Calculated properties

## extra H atom at an interstitial site near the amorphous Y₂O₃/amorphous SiO₂ interface, depth of 3.8 Å in amorphous Y₂O₃ from interface 1, 1 O neighbor(s) in charge state +2, 3 Y neighbor(s) in charge state -1
HISS results
remark: one site in one model; shallow levels aren't counted; includes a wider rearrangement of the stack; a charge may be bound only by the small cell; its depth differs with its charge
thermodynamically stable charge state with E_F at the valence band maximum of amorphous Y₂O₃: 2 e
stable charge state at the CBM of amorphous Y₂O₃: -1 e